With r2SCAN, we obtain for MgHfIrPt (I-4m2) a spectral extent of optical hyperbolicity of 0.00 eV and an average imaginary part of the interband relative permittivity (800–2500 nm) of 31.
With r2SCAN, we obtain for intermetallic LaPdSn$_5$ (P4/mmm) a spectral extent of optical hyperbolicity of 0.00 eV and an average imaginary part of the interband relative permittivity (800–2500 nm) of 65.